According to GFN1-xTB (tight binding), a neutral missing W atom (site 3 of 3) in NbW3S4Se4 (P3m1) (36-atom simulation cell) has a density of states within about 0.4 eV of the Fermi level of 0.507 states/eV per atom. At the PBE level, LiZn5 (P-62m) shows a density of states within about 0.4 eV of the Fermi level of 0.220 states/eV per atom, a shear modulus (Hill average) of 33.91 GPa, a Young's modulus (Hill average) of 86.10 GPa, a highest zone-centre vibration of the computed cell of 375.0 cm⁻¹, a Drude plasma energy (mean over directions) of 7.333 eV and a Drude plasma energy (in the basal plane) of 6.984 eV.